{"formula": "cobalt on Sc sites in the Al₃Sc(111) / Ti-terminated TiN(111) coincidence interface", "case": "substituting for Sc 1.3 Å from the interface plane, one solute atom per 0.87 nm², matched at 1:4 surface cells, rotated by 0°, TiN strained by -3.4% and -3.4%", "xc": "r2SCAN", "remark": "not checked against measurements; an idealized interface, with no sites tried inside the TiN", "impurity segregation energy with respect to a substitutional lattice site in bulk Al₃Sc (negative if bound) [eV]": -1.14}